Computed values

crystal & symmetry & case & functional & remark & surface energy per unit area [J m⁻²] \\
\hline
B4 MgS (11-20) surface & - & 6.0 Å thick film & PET-OMAD-S (machine-learned potential) & - & 0.60 \\
FeRh2Ge & I4/mmm & (100) surface, 7.9 Å film & DFT-HSE06 & doubtful: it includes the strain energy of another functional's geometry & 1.92 \\